Simulation summary

1. rhombohedral PbNpP2O8 (R-3, no. 148): r2SCAN+U sizes of spin moments (with spin-orbit coupling, Np) 2.52 μB, net spin moment (with spin-orbit coupling) 2.88 μB per formula unit
2. orthorhombic CoRaO2Br (Cmcm, no. 63): r2SCAN+U sizes of spin moments (with spin-orbit coupling, Co) 1.74 μB
3. TaFe9Al2 (P4/mmm): DFT-r2SCAN sizes of spin moments (with spin-orbit coupling, Ta) 0.61 μB, sizes of spin moments (with spin-orbit coupling, Al) 0.16 μB, net spin moment (with spin-orbit coupling) 19.52 μB per formula unit
4. trigonal NbNpBaO6 (P-31c, no. 163): DFT-r2SCAN sizes of spin moments (with spin-orbit coupling, Np) 1.67 μB, net spin moment (with spin-orbit coupling) 1.85 μB per formula unit